First-principles data

DFT (r2SCAN) predicts that AgCo2Te4 (Fd-3m) has a unscreened plasma energy of free electrons of 2.97 eV, a lowest plasmon of 17.35 eV, a sunlight absorbed by an opaque piece of 53 %, a daylight through a 10 nm film of 33 % and a mean interband ε2 from 800 to 2500 nm of 19. DFT (r2SCAN) gives tetragonal Sc₅Rh₄Ga (P4/mmm) a unscreened plasma energy of free electrons of 3.74 eV, a least unscreened plasma energy over polarisations of 3.67 eV, a lowest plasmon of 11.93 eV, a plasmonic quality −ε1/ε2 at 633 nm of 0.37, a sunlight absorbed by an opaque piece of 42 % and a daylight through a 10 nm film of 39 %. DFT (r2SCAN) gives hexagonal CaLa₂Au₆ (P6/mmm) a unscreened plasma energy of free electrons of 4.59 eV, a least unscreened plasma energy over polarisations of 3.80 eV, a lowest plasmon of 11.25 eV, a plasmonic quality −ε1/ε2 at 633 nm of 0.70, a sunlight absorbed by an opaque piece of 40 % and a daylight through a 10 nm film of 45 %. DFT (r2SCAN) gives hexagonal La₃AuIn₃Ge₂ (P6̄2m) a unscreened plasma energy of free electrons of 2.64 eV, a least unscreened plasma energy over polarisations of 2.27 eV, a lowest plasmon of 11.98 eV, a sunlight absorbed by an opaque piece of 42 %, a daylight through a 10 nm film of 20 % and a width of hyperbolic range of 0.00 eV. DFT (r2SCAN) gives CoNi8 (I4/mmm) a unscreened plasma energy of free electrons of 6.71 eV, a least unscreened plasma energy over polarisations of 6.66 eV, a plasmonic quality −ε1/ε2 at 633 nm of 0.58, a sunlight absorbed by an opaque piece of 26 %, a daylight through a 10 nm film of 17 % and a mean interband ε2 from 800 to 2500 nm of 40. DFT (r2SCAN) predicts that Sr3Ta2O7 (I4/mmm) has a unscreened plasma energy of free electrons of 3.61 eV, a least unscreened plasma energy over polarisations of 0.95 eV, a lowest plasmon of 2.25 eV, a width of clear window above plasmon of 0.32 eV, a plasmonic quality −ε1/ε2 at 633 nm of 1.8 and a sunlight absorbed by an opaque piece of 46 %. DFT (r2SCAN) predicts that Pt2Mo-type VNi2 (Immm) has a unscreened plasma energy of free electrons of 5.43 eV, a least unscreened plasma energy over polarisations of 3.25 eV, a lowest plasmon of 13.00 eV, a sunlight absorbed by an opaque piece of 36 %, a daylight through a 10 nm film of 9 % and a width of hyperbolic range of 0.00 eV. DFT (r2SCAN) gives CuSb (P63/mmc) a unscreened plasma energy of free electrons of 7.65 eV, a least unscreened plasma energy over polarisations of 7.50 eV, a lowest plasmon of 15.43 eV, a plasmonic quality −ε1/ε2 at 633 nm of 1.6, a sunlight absorbed by an opaque piece of 20 % and a daylight through a 10 nm film of 24 %. r2SCAN+rVV10 gives tetragonal Ba₄GaSb₄ (P4₂/nmc) a unscreened plasma energy of free electrons of 1.80 eV, a lowest plasmon of 9.95 eV, a sunlight absorbed by an opaque piece of 70 %, a daylight through a 10 nm film of 49 %, a width of hyperbolic range of 0.00 eV and a mean interband ε2 from 800 to 2500 nm of 4.6. DFT (r2SCAN) predicts that monoclinic Pd₄Pt₃In (C2/m) has a unscreened plasma energy of free electrons of 4.00 eV, a least unscreened plasma energy over polarisations of 3.73 eV, a lowest plasmon of 22.87 eV, a plasmonic quality −ε1/ε2 at 633 nm of 0.64, a sunlight absorbed by an opaque piece of 29 % and a daylight through a 10 nm film of 22 %. DFT (r2SCAN) gives Y2Pd4InSn (P-3m1) a unscreened plasma energy of free electrons of 4.99 eV, a least unscreened plasma energy over polarisations of 3.51 eV, a lowest plasmon of 12.20 eV, a plasmonic quality −ε1/ε2 at 633 nm of 0.75, a sunlight absorbed by an opaque piece of 39 % and a daylight through a 10 nm film of 53 %. r2SCAN+rVV10 predicts that trigonal BaSrAu (P3m1) has a unscreened plasma energy of free electrons of 3.03 eV, a least unscreened plasma energy over polarisations of 2.83 eV, a lowest plasmon of 3.43 eV, a width of clear window above plasmon of 0.35 eV, a plasmonic quality −ε1/ε2 at 633 nm of 1.1 and a sunlight absorbed by an opaque piece of 38 %. DFT (r2SCAN) predicts that monoclinic Ca₃Al₂Ge₄ (C2/m) has a unscreened plasma energy of free electrons of 3.20 eV, a least unscreened plasma energy over polarisations of 2.34 eV, a lowest plasmon of 13.93 eV, a sunlight absorbed by an opaque piece of 57 %, a daylight through a 10 nm film of 31 % and a width of hyperbolic range of 0.00 eV. DFT (r2SCAN) predicts that tetragonal HfZr₈ (I4/mmm) has a unscreened plasma energy of free electrons of 5.59 eV, a least unscreened plasma energy over polarisations of 5.52 eV, a lowest plasmon of 8.10 eV, a plasmonic quality −ε1/ε2 at 633 nm of 0.29, a sunlight absorbed by an opaque piece of 36 % and a daylight through a 10 nm film of 26 %. DFT (r2SCAN) predicts that monoclinic La₂Ru₂Sn (C2/c) has a unscreened plasma energy of free electrons of 1.99 eV, a least unscreened plasma energy over polarisations of 1.50 eV, a lowest plasmon of 12.02 eV, a sunlight absorbed by an opaque piece of 43 %, a daylight through a 10 nm film of 19 % and a width of hyperbolic range of 0.00 eV. DFT (r2SCAN) predicts that cubic Ba₂HfIrO₆ (Fm3̄m) has a unscreened plasma energy of free electrons of 1.95 eV, a lowest plasmon of 0.93 eV, a width of clear window above plasmon of 1.67 eV, a sunlight absorbed by an opaque piece of 81 %, a daylight through a 10 nm film of 92 % and a mean interband ε2 from 800 to 2500 nm of 0.15.